| Crystal | Space group | Theory | Computed band gap [eV] |
|---|---|---|---|
| BaSrGe4As4 | P2/m | DFT-HSE06 | 0.15 |